Task: estimate the r2SCAN meta-GGA result for triclinic K<sub>6</sub>Be<sub>8</sub>O<sub>11</sub> (P-1).
Answer: distance to the next valence band 0.01 eV